Simulation summary

## V4Mo5 in I4/mmm, tetragonal, (110) slab, slab thickness = 12.9 Å
hybrid DFT (HSE06) results
remark: doubtful: it includes the strain energy of another functional's geometry
surface energy per unit area: 3.00 J m-2

## Lu2Sc4Zn5Si in C2/m, monoclinic
MACE-MPA-0 (machine-learned potential) results
transverse acoustic velocity vT in polycrystalline form: 2.421 km/s
θD from elastic constants: 299.3 K

## Y10In3Te3 in P-62m
TASK results
density of states N(E) averaged over approximately EF ± 0.4 eV: 0.578 states/eV per atom

## CsAcTe2 in R-3m, (11-20) surface, 7.2 Å film
DFT-PBEsol results
E_vac − E_VBM: 3.90 eV